With r²SCAN, we obtain for Sr2O(CN2) [R-3m] a theoretical lowest direct bandgap of 4.20 eV.

With r²SCAN, we obtain for ScZn2Al [Ama2] an Al NQCC (absolute value) of 7.71 MHz and an Al NQR frequency ν_NQR (highest line) of 2.29 MHz.

Calculations on ZnAuF5 [P-1] with r²SCAN yield a conduction-band effective mass of 3.20 m_e.

With r²SCAN, we obtain for Rb2HfO2(OH)2 [C2/m] a theoretical band-gap energy of 4.5 eV.

Calculations on KErCl4 [C2/c] with r2SCAN+rVV10 (remark: 4f levels left out) yield a theoretical lowest direct bandgap of 5.60 eV.

With r²SCAN, we obtain for Pt3Ga2S2 [R-3m] an average interband dielectric loss factor ε″ over the 800–2500 nm band of 31.

Calculations on Ce3Y5N8 [R-3m] with r²SCAN yield a magnetization of 0.087 T and a spin polarization at the Fermi level of 60 %.

Calculations on K2BaS12O12 [P2/c] with r²SCAN yield an electron DOS mass m_de of 9.1 m_e, an effective density of states in the conduction band at 300 K of 6.9e+20 per cm³, a splitting between the lowest and second-lowest conduction bands of 0.02 eV, a hole effective mass m_h* of 10 m_e, a hole DOS effective mass of 10 m_e and a valence-band effective DOS at 300 K of 8.1e+20 per cm³.

With r2SCAN+rVV10 shifted to the HSE06 gap, we obtain for C13H11BF2N2O [P-1] an index of refraction at 589 nm for light polarized almost perpendicular to the ac-plane of 1.68, a refractive index (589 nm, 26° from c) of 1.98 and a refractive index at 589 nm for light polarized at 25° to a of 2.08.

With r2SCAN+rVV10 shifted to the HSE06 gap, we obtain for C7H6S4 [P21/c] a refractive index in the long-wavelength limit of 2.08, an electronic contribution to the dielectric constant of 4.34, a real part of the complex refractive index at 589 nm of 2.27, a zero-frequency electronic birefringence Δn(0) of 0.709, an optical birefringence at 589 nm of 1.001 and a photon energy at which the direct absorption coefficient reaches 1 μm⁻¹ of 2.65 eV.

Calculations on BiSbO4 [Cmcm] with r2SCAN shifted to the HSE06 gap yield a photon energy at which the direct absorption coefficient reaches 1 μm⁻¹ of 4.25 eV, a theoretical absorption onset energy minus bandgap of 0.91 eV, a photon energy at which the direct absorption coefficient reaches 10 μm⁻¹ of 4.66 eV, an α_direct at λ = 589 nm of 0.00 per μm and an ideal solar cell efficiency for a 0.5 μm thick absorber with direct absorption only of 0.0 %.

Calculations on BaAg2SbAs [P4/nmm] with r2SCAN+rVV10 yield a theoretical band-gap energy of 0.0 eV.